Simulation summary

When Mg₄ScSr in F4̄3m, cubic (+2.4% strain along the [110] axis, no transverse cell relaxation) is calculated with PET-OMat-S (machine-learned potential) (remark: without LO-TO splitting), the highest phonon wavenumber at q = 0 (without LO–TO splitting) is 298 cm⁻¹.